Calculations on Ga4GeSb2Se [I-42m] with r2SCAN+rVV10 yield a density of 5.39 g/cc, a ΔE vs. competing phases of 27 meV atom⁻¹ and a cohesive energy per atom of 3.31 eV atom⁻¹.

Calculations on B3FeMo4 [I4/mcm, tetragonal] with r2SCAN yield a density of 8.80 g/cc, a ΔE vs. competing phases of 24 meV atom⁻¹, a cohesive energy per atom of 6.11 eV atom⁻¹ and a DOS(EF) of 0.47 per eV per atom.